DFT results

Within r2SCAN+SOC, Y$_{2}$La$_{2}$GePTe$_{2}$ (Cmm2) (2 + 2 superlattice) is found to have a density of states within about 0.4 eV of the Fermi level of 0.290 states/eV per atom.